Calculated properties

- CsCl-type ScAg, +1% uniaxial strain along [001]: DFT (r2SCAN) resistivity times mean free path, ρλ (in the basal plane) 10.28 10⁻¹⁶ Ω m², resistivity times mean free path, ρλ (along c) 9.872 10⁻¹⁶ Ω m², energy relative to the unstrained cell 0.375 meV/atom, uniaxial stress, positive in tension 0.638 GPa
- Sr<sub>2</sub>NI (R-3m): PBE+D3 calculated smallest direct gap 1.910 eV
- Heusler ScCu2Ga (Fm-3m): DFT-PBEsol (remark: without LO-TO splitting) top optical phonon 263 cm⁻¹
- CaPd2P2 (I4/mmm): DFT (r2SCAN) density of states within about 0.2 eV of the Fermi level 0.350 states/eV per atom, Drude plasma energy (mean over directions) 5.090 eV, Drude plasma energy (in the basal plane) 4.449 eV, Drude plasma energy (along c) 6.176 eV, resistivity times mean free path, ρλ (mean over directions) 13.28 10⁻¹⁶ Ω m², resistivity times mean free path, ρλ (in the basal plane) 16.45 10⁻¹⁶ Ω m²